PBEsol ΔSCF on r2SCAN+rVV10 geometries gives an I atom (bonded to Si, and to Al of the surface) of intact adsorbed SiH2I2 on bare AlN(10-10) (coverage 1.08 per nm²) (remark: not checked against measurements; at best metastable, as a reacted form is lower) a core-level I 3d5/2 binding-energy shift (relative to I bonded to Si in gaseous SiH2I2) of -1.72 eV.

PBEsol ΔSCF on r2SCAN+rVV10 geometries predicts that an I atom (in H2ISi; bonded to Si, and to Zn of the surface) of reacted SiH2I2 (split into H2ISi (on O and Zn) and I (on Zn)) on wurtzite (B4) ZnO with a bare (10-10) surface (coverage 0.75 per nm²) (remark: not checked against measurements; other products may be lower) has a core-level I 3d5/2 binding-energy shift (relative to I bonded to Si in gaseous SiH2I2) of -0.88 eV.